In_Hf defect near the interface between amorphous HfO₂ and the amorphous In₂O₃ beneath it, a-HfO₂ side, 1.3 Å from interface 1, site with 6 O nearest neighbors
functional: HISS
remark: one site in one model; involves a charge at which the stack's own anions bond to each other; not converged with the cell's size; the same calculation in HSE06 missed its lab check
transition level above valence band of amorphous In2O3 (+1/-1): 2.10 eV